We ran r²SCAN on Ru2Ca2Si2B [C2/m, no. 12] and found that its modulus of the ruthenium nuclear quadrupole coupling e²Qq/h is 64.4 MHz, its highest nuclear quadrupole resonance frequency of ruthenium is 18.8 MHz, its EFG Vzz (Si) is 4.13 ×10²¹ V/m², its ηQ(Si) is 0.88, its EFG Vzz (B) is -1.84 ×10²¹ V/m² and its ηQ(B) is 0.33.
We ran r²SCAN on Sn3Pd4Ba2As [P-4m2, no. 115] and found that its modulus of the arsenic nuclear quadrupole coupling e²Qq/h is 92.0 MHz and its highest nuclear quadrupole resonance frequency of arsenic is 46.0 MHz.
When Ta2MgO6 [Pmn2_1, no. 31] is calculated with r²SCAN, the modulus of the tantalum nuclear quadrupole coupling e²Qq/h is 654 MHz and the highest nuclear quadrupole resonance frequency of tantalum is 133 MHz.
When K2ZnSi2O6 [C2221] is calculated with r²SCAN, the modulus of the zinc nuclear quadrupole coupling e²Qq/h is 7.95 MHz, the highest nuclear quadrupole resonance frequency of zinc is 2.34 MHz, the EFG Vzz (Si) is -3.22 ×10²¹ V/m² and the ηQ(Si) is 0.43.
When RuZnO4 [P2/c, no. 13] is calculated with r²SCAN, the modulus of the ruthenium nuclear quadrupole coupling e²Qq/h is 108 MHz and the highest nuclear quadrupole resonance frequency of ruthenium is 32.4 MHz.
When TiZr4SiSb2 [I4/mcm, no. 140] is calculated with r²SCAN, the modulus of the antimony nuclear quadrupole coupling e²Qq/h is 125 MHz and the highest nuclear quadrupole resonance frequency of antimony is 33.4 MHz.
We ran r²SCAN on Ru2SrBa3O9 [P-3m1, no. 164] and found that its modulus of the ruthenium nuclear quadrupole coupling e²Qq/h is 10.2 MHz and its highest nuclear quadrupole resonance frequency of ruthenium is 3.07 MHz.
When InZnNb4C2 [P-6m2, no. 187] is calculated with r²SCAN, the modulus of the indium nuclear quadrupole coupling e²Qq/h is 398 MHz, the highest nuclear quadrupole resonance frequency of indium is 66.4 MHz, the EFG Vzz (C) is 0.10 ×10²¹ V/m² and the ηQ(C) is 0.00.
When NbCsSe3 [Cmc2_1, no. 36] is calculated with r2SCAN+rVV10, the modulus of the niobium nuclear quadrupole coupling e²Qq/h is 48.4 MHz and the highest nuclear quadrupole resonance frequency of niobium is 8.05 MHz.
When Ni2HfSi [P63/mmc] is calculated with r²SCAN, the modulus of the hafnium nuclear quadrupole coupling e²Qq/h is 1029 MHz, the highest nuclear quadrupole resonance frequency of hafnium is 221 MHz, the EFG Vzz (Si) is 4.36 ×10²¹ V/m² and the ηQ(Si) is 0.00.
We ran r²SCAN on MnCuRbS2 [I-4m2, no. 119] and found that its modulus of the copper nuclear quadrupole coupling e²Qq/h is 0.320 MHz, its highest nuclear quadrupole resonance frequency of copper is 0.160 MHz, its EFG Vzz (Mn) is 1.79 ×10²¹ V/m², its ηQ(Mn) is 0.00, its modulus of the manganese nuclear quadrupole coupling e²Qq/h is 14.3 MHz and its highest nuclear quadrupole resonance frequency of manganese is 4.28 MHz.
We ran r2SCAN+rVV10 on SnKCsF4 [I4mm, no. 107] and found that its modulus of the potassium nuclear quadrupole coupling e²Qq/h is 3.92 MHz, its highest nuclear quadrupole resonance frequency of potassium is 1.96 MHz, its EFG Vzz (Sn) is -23.2 ×10²¹ V/m² and its ηQ(Sn) is 0.00.
We ran r²SCAN on PtPdIrRu [P4mm, no. 99] and found that its modulus of the palladium nuclear quadrupole coupling e²Qq/h is 41.7 MHz and its highest nuclear quadrupole resonance frequency of palladium is 12.5 MHz.
When In3CuY3Ge2 [P-62m, no. 189] is calculated with r²SCAN, the modulus of the germanium nuclear quadrupole coupling e²Qq/h is 49.3 MHz and the highest nuclear quadrupole resonance frequency of germanium is 8.22 MHz.
When Cu2LaAs2O4Se2 [C2/m, no. 12] is calculated with r²SCAN, the modulus of the copper nuclear quadrupole coupling e²Qq/h is 14.8 MHz, the highest nuclear quadrupole resonance frequency of copper is 7.44 MHz, the EFG Vzz (As) is -28.0 ×10²¹ V/m², the ηQ(As) is 0.71, the modulus of the arsenic nuclear quadrupole coupling e²Qq/h is 211 MHz and the highest nuclear quadrupole resonance frequency of arsenic is 114 MHz.
We ran r²SCAN on Al2PtHf2 [P4/mbm, no. 127] and found that its modulus of the aluminum nuclear quadrupole coupling e²Qq/h is 3.17 MHz and its highest nuclear quadrupole resonance frequency of aluminum is 0.941 MHz.
When V2MgO4 [P-1, no. 2] is calculated with r2SCAN+U, the modulus of the vanadium nuclear quadrupole coupling e²Qq/h is 8.56 MHz and the highest nuclear quadrupole resonance frequency of vanadium is 1.71 MHz.
When Ti2PdIn [P21/m] is calculated with r²SCAN, the modulus of the indium nuclear quadrupole coupling e²Qq/h is 156 MHz and the highest nuclear quadrupole resonance frequency of indium is 25.6 MHz.
We ran r²SCAN on Mg4Rh7As6 [Im-3m] and found that its modulus of the arsenic nuclear quadrupole coupling e²Qq/h is 13.0 MHz and its highest nuclear quadrupole resonance frequency of arsenic is 6.49 MHz.
When KCaSnCl5 [C2/c] is calculated with r2SCAN+rVV10, the modulus of the calcium nuclear quadrupole coupling e²Qq/h is 1.59 MHz, the highest nuclear quadrupole resonance frequency of calcium is 0.305 MHz, the EFG Vzz (Sn) is -6.84 ×10²¹ V/m² and the ηQ(Sn) is 0.87.
When C38H8F20Mo2N2O8 [P-1, no. 2] is calculated with r2SCAN+rVV10, the modulus of the molybdenum nuclear quadrupole coupling e²Qq/h is 2.45 MHz and the highest nuclear quadrupole resonance frequency of molybdenum is 0.719 MHz.
We ran r²SCAN on ZnNiY2 [Amm2, no. 38] and found that its modulus of the zinc nuclear quadrupole coupling e²Qq/h is 14.4 MHz and its highest nuclear quadrupole resonance frequency of zinc is 3.85 MHz.
We ran r2SCAN+rVV10 on CoSrSb2 [P2_1/m, no. 11] and found that its modulus of the cobalt nuclear quadrupole coupling e²Qq/h is 18.5 MHz and its highest nuclear quadrupole resonance frequency of cobalt is 3.89 MHz.
When C40H24N2Ni2O10 [P-1, no. 2] is calculated with r2SCAN+rVV10, the modulus of the nickel nuclear quadrupole coupling e²Qq/h is 27.8 MHz and the highest nuclear quadrupole resonance frequency of nickel is 13.9 MHz.
We ran r2SCAN+rVV10 on Rb2B2Se7 [C2/c, no. 15] and found that its modulus of the boron nuclear quadrupole coupling e²Qq/h is 0.231 MHz and its highest nuclear quadrupole resonance frequency of boron is 0.128 MHz.
We ran r2SCAN+U+rVV10 on NiCuCs2Cl6 [I4/mmm, no. 139] and found that its modulus of the copper nuclear quadrupole coupling e²Qq/h is 65.7 MHz, its highest nuclear quadrupole resonance frequency of copper is 32.9 MHz, its EFG Vzz (Ni) is -10.4 ×10²¹ V/m², its ηQ(Ni) is 0.00, its modulus of the nickel nuclear quadrupole coupling e²Qq/h is 40.8 MHz and its highest nuclear quadrupole resonance frequency of nickel is 20.4 MHz.
When LaMg3Ni [P21/m] is calculated with r²SCAN, the modulus of the nickel nuclear quadrupole coupling e²Qq/h is 26.4 MHz and the highest nuclear quadrupole resonance frequency of nickel is 13.5 MHz.
When TiScLiO4 [Imma, no. 74] is calculated with r²SCAN, the modulus of the scandium nuclear quadrupole coupling e²Qq/h is 18.5 MHz, the highest nuclear quadrupole resonance frequency of scandium is 3.84 MHz, the EFG Vzz (Ti) is -3.13 ×10²¹ V/m², the ηQ(Ti) is 0.71, the modulus of the titanium nuclear quadrupole coupling e²Qq/h is 18.7 MHz and the highest nuclear quadrupole resonance frequency of titanium is 3.78 MHz.
When Hf2ScCe3P6 [C2/m, no. 12] is calculated with r²SCAN, the modulus of the hafnium nuclear quadrupole coupling e²Qq/h is 218 MHz and the highest nuclear quadrupole resonance frequency of hafnium is 46.7 MHz.
When CuAl [Cmcm] is calculated with r²SCAN, the modulus of the aluminum nuclear quadrupole coupling e²Qq/h is 2.01 MHz and the highest nuclear quadrupole resonance frequency of aluminum is 0.550 MHz.
We ran r²SCAN on LaPtGaAl2 [I4mm] and found that its modulus of the gallium nuclear quadrupole coupling e²Qq/h is 3.12 MHz, its highest nuclear quadrupole resonance frequency of gallium is 1.56 MHz, its EFG Vzz (Al) is 2.83 ×10²¹ V/m², its ηQ(Al) is 0.09, its modulus of the aluminum nuclear quadrupole coupling e²Qq/h is 10.0 MHz and its highest nuclear quadrupole resonance frequency of aluminum is 3.01 MHz.
When CrCuCs2Se4 [Fddd, no. 70] is calculated with r2SCAN+rVV10, the modulus of the copper nuclear quadrupole coupling e²Qq/h is 13.9 MHz, the highest nuclear quadrupole resonance frequency of copper is 6.95 MHz, the EFG Vzz (Cr) is 0.63 ×10²¹ V/m², the ηQ(Cr) is 0.29, the modulus of the chromium nuclear quadrupole coupling e²Qq/h is 2.27 MHz and the highest nuclear quadrupole resonance frequency of chromium is 1.15 MHz.